DFT results

Within PET-OMAD-S (machine-learned potential), In5Ga3Te8 (C2) (+1.6% biaxial strain in the (100) plane) is found to have a strain energy per atom of 2.592 meV per atom and a direction-averaged in-plane stress σip (positive for tension) of 0.837 GPa.